First-principles data

crystal	symmetry	system	functional	remark	result
Sc<sub>4</sub>Y	I4/mmm, No. 139	-	MACE-MPA-0 (machine-learned potential)	-	min. optical phonon freq. at Γ (imag. as negative) 85.32 cm-1
C<sub>2</sub>O<sub>4</sub>Si	C2/c, No. 15	-	HLE17	doubtful	CBM effective mass 5.10 mₑ
CaO<sub>4</sub>V<sub>2</sub>	Fd-3m, No. 227	-	r²SCAN+rVV10	-	E<sub>f</sub> -2.80 eV per atom
MoSi<sub>6</sub>W<sub>2</sub>	C222, No. 21	-	mBEEF	doubtful: the gap is so narrow that the bands may be crossed or inverted	calculated smallest direct gap 0.603 eV
Ca2ZnIn3	Cm	-	GGA-PBEsol	-	V/N 24.7 Å3/atom
zircon LuO<sub>4</sub>V	-	+2.4% axial strain along [001] at fixed cross-section	r²SCAN	-	average nearest-neighbour interatomic distance 1.803 Å; minimum first-shell distance around O 1.713 Å; distance from oxygen to the furthest atom in its first coordination sphere 1.713 Å
S<sub>2</sub>SeSn<sub>4</sub>Te	Cm, No. 8	-	GGA-PBEsol	-	mean distance d<sub>avg</sub> of the 6 nearest atoms from the Sn site 2.974 Å
OSc<sub>2</sub>Zr	P6<sub>3</sub>/mmc, No. 194	-	SevenNet-0 (machine-learned potential)	doubtful: it relaxed to a cell whose proportions differ from the given one's by over 8%	min. optical phonon freq. at Γ (imag. as negative) -316.4 cm-1